Compound	Method	Remark	Result
R-3m MgAl2Se4(0001) on Pm-3m SrTiO3(100)	r2SCAN+rVV10 with HSE06 band edges	-	valence band offset (MgAl2Se4 relative to SrTiO3) 1.58 eV; conduction band offset (MgAl2Se4 relative to SrTiO3) 0.203 eV
cubic CdTe(100) deposited on tetragonal Ag2BaGeS4(001), fit 2	r2SCAN+rVV10 with HSE06 band edges	-	valence band offset (CdTe relative to Ag2BaGeS4) 0.101 eV; conduction band offset (CdTe relative to Ag2BaGeS4) -0.234 eV
rhombohedral RbLuO2(10-11) deposited on orthorhombic perovskite YScO3(100)	r2SCAN+rVV10 with HSE06 band edges	-	valence band offset (RbLuO2 relative to YScO3) 0.579 eV; conduction band offset (RbLuO2 relative to YScO3) -0.554 eV
tetragonal KN3(112) deposited on hexagonal WSe2(0001)	r2SCAN+rVV10 with HSE06 band edges	-	valence band offset (KN3 relative to WSe2) -0.490 eV; conduction band offset (KN3 relative to WSe2) 3.61 eV
tetragonal InGaAs2(100) [zincblende (110)] deposited on B1 MgO(100), fit 2	r2SCAN+rVV10 with HSE06 band edges	-	valence band offset (InGaAs2 relative to MgO) 1.69 eV; conduction band offset (InGaAs2 relative to MgO) -4.44 eV
hexagonal perovskite Ba5Nb4O15(0001) deposited on hexagonal MoSe2(0001)	r2SCAN+rVV10 with HSE06 band edges	-	valence band offset (Ba5Nb4O15 relative to MoSe2) -0.923 eV; conduction band offset (Ba5Nb4O15 relative to MoSe2) 1.78 eV
cubic SrTiO3(100) deposited on tetragonal Cu2HgSiTe4(001)	r2SCAN+rVV10 with HSE06 band edges	-	valence band offset (SrTiO3 relative to Cu2HgSiTe4) -1.83 eV; conduction band offset (SrTiO3 relative to Cu2HgSiTe4) 0.811 eV
chalcopyrite MgGeAs2(110) deposited on tetragonal ZnGeAs2(110)	r2SCAN+rVV10 with HSE06 band edges	-	valence band offset (MgGeAs2 relative to ZnGeAs2) -0.374 eV; conduction band offset (MgGeAs2 relative to ZnGeAs2) 0.118 eV
orthorhombic CaTiO3(010) deposited on tetragonal In2S3(001)	r2SCAN+rVV10 with HSE06 band edges	-	valence band offset (CaTiO3 relative to In2S3) -1.03 eV; conduction band offset (CaTiO3 relative to In2S3) 0.963 eV
tetragonal Ba4As2O(001) deposited on monoclinic La2SiO5(100)	r2SCAN+rVV10 with HSE06 band edges	-	valence band offset (Ba4As2O relative to La2SiO5) 3.02 eV; conduction band offset (Ba4As2O relative to La2SiO5) -2.09 eV
monoclinic La2Si2O7(001) deposited on cubic GaAs(100), fit 2	r2SCAN+rVV10 with HSE06 band edges	-	valence band offset (La2Si2O7 relative to GaAs) -4.03 eV; conduction band offset (La2Si2O7 relative to GaAs) 1.62 eV
Fddd Ag2SO4(011) on F-43m VFeSb(110)	r2SCAN+rVV10 with HSE06 band edges	-	valence band offset (Ag2SO4 relative to VFeSb) -2.40 eV; conduction band offset (Ag2SO4 relative to VFeSb) -0.680 eV
rhombohedral BaTiF6(11-20) deposited on tetragonal CuGaS2(101)	r2SCAN+rVV10 with HSE06 band edges	-	valence band offset (BaTiF6 relative to CuGaS2) -5.52 eV; conduction band offset (BaTiF6 relative to CuGaS2) -1.06 eV
InSe(0001) (P-6m2) deposited on tetragonal BaTiO3(100)	r2SCAN+rVV10 with HSE06 band edges	-	valence band offset (InSe relative to BaTiO3) 1.59 eV; conduction band offset (InSe relative to BaTiO3) -0.589 eV
rhombohedral KPrS2(0001) deposited on hexagonal MoS2(0001)	r2SCAN+rVV10 with HSE06 band edges	4f levels left out	valence band offset (KPrS2 relative to MoS2) 0.887 eV; conduction band offset (KPrS2 relative to MoS2) 2.52 eV
rhombohedral CdCN2(01-12) deposited on cubic SrTiO3(100)	r2SCAN+rVV10 with HSE06 band edges	-	valence band offset (CdCN2 relative to SrTiO3) 1.16 eV; conduction band offset (CdCN2 relative to SrTiO3) 1.42 eV
P42/mnm MgH2(110) on P21 Te2O5(001)	r2SCAN+rVV10 with HSE06 band edges	-	valence band offset (MgH2 relative to Te2O5) 0.660 eV; conduction band offset (MgH2 relative to Te2O5) 2.21 eV
I4/mmm CsAuCl3(112) on I-42d CuGaS2(110)	r2SCAN+rVV10 with HSE06 band edges	-	valence band offset (CsAuCl3 relative to CuGaS2) -0.142 eV; conduction band offset (CsAuCl3 relative to CuGaS2) -1.49 eV
hexagonal AgCoO2(0001) deposited on foordite SnNb2O6(100)	r2SCAN+rVV10 with HSE06 band edges	-	valence band offset (AgCoO2 relative to SnNb2O6) 0.491 eV; conduction band offset (AgCoO2 relative to SnNb2O6) 0.805 eV
cubic K2SnCl6(110) deposited on cubic InP(110)	r2SCAN+rVV10 with HSE06 band edges	-	valence band offset (K2SnCl6 relative to InP) -2.55 eV; conduction band offset (K2SnCl6 relative to InP) -0.239 eV
cubic SrF2(110) deposited on spinel ZnCr2O4(110)	r2SCAN+rVV10 with HSE06 band edges	-	valence band offset (SrF2 relative to ZnCr2O4) -3.82 eV; conduction band offset (SrF2 relative to ZnCr2O4) 0.994 eV
C2/m Al2O3(100) on Pmc21 AlInN2(100) [wurtzite (11-20)]	r2SCAN+rVV10 with HSE06 band edges	-	valence band offset (Al2O3 relative to AlInN2) -2.17 eV; conduction band offset (Al2O3 relative to AlInN2) 1.95 eV
tetragonal AlInAs2(112) [zincblende (110)] deposited on cubic MgAl2O4(100), fit 4	r2SCAN+rVV10 with HSE06 band edges	-	valence band offset (AlInAs2 relative to MgAl2O4) 2.86 eV; conduction band offset (AlInAs2 relative to MgAl2O4) -3.01 eV
Pbcm CaNb2O4(011) on Pnma BaBr2(101)	r2SCAN+rVV10 with HSE06 band edges	-	valence band offset (CaNb2O4 relative to BaBr2) 3.53 eV; conduction band offset (CaNb2O4 relative to BaBr2) 0.431 eV
orthorhombic Si2CN4(100) deposited on tetragonal Sr4P2O(001)	r2SCAN+rVV10 with HSE06 band edges	-	valence band offset (Si2CN4 relative to Sr4P2O) -3.16 eV; conduction band offset (Si2CN4 relative to Sr4P2O) 0.705 eV
P63/m LaBr3(10-10) on R-3m YOF(01-12)	r2SCAN+rVV10 with HSE06 band edges	-	valence band offset (LaBr3 relative to YOF) -0.275 eV; conduction band offset (LaBr3 relative to YOF) -2.53 eV
monoclinic Ta2O5(100) deposited on monoclinic AlNbO4(20-1)	r2SCAN+rVV10 with HSE06 band edges	-	valence band offset (Ta2O5 relative to AlNbO4) -0.963 eV; conduction band offset (Ta2O5 relative to AlNbO4) -1.39 eV
Cmcm Al2TiO5(010) on P-6m2 InSe(0001)	r2SCAN+rVV10 with HSE06 band edges	-	valence band offset (Al2TiO5 relative to InSe) -3.46 eV; conduction band offset (Al2TiO5 relative to InSe) 0.159 eV
tetragonal BaZrN2(001) deposited on hexagonal MoSe2(0001)	r2SCAN+rVV10 with HSE06 band edges	-	valence band offset (BaZrN2 relative to MoSe2) 0.784 eV; conduction band offset (BaZrN2 relative to MoSe2) 1.37 eV
trigonal Se(10-10) deposited on tetragonal CuInS2(110), fit 3	r2SCAN+rVV10 with HSE06 band edges	-	valence band offset (Se relative to CuInS2) -0.00474 eV; conduction band offset (Se relative to CuInS2) 0.382 eV
cubic CdSe(110) deposited on tetragonal Cu2ZnGeS4(110)	r2SCAN+rVV10 with HSE06 band edges	-	valence band offset (CdSe relative to Cu2ZnGeS4) -0.0568 eV; conduction band offset (CdSe relative to Cu2ZnGeS4) -0.328 eV
trigonal SrZn2P2(10-11) deposited on cubic BaO(100)	r2SCAN+rVV10 with HSE06 band edges	-	valence band offset (SrZn2P2 relative to BaO) 2.41 eV; conduction band offset (SrZn2P2 relative to BaO) 0.632 eV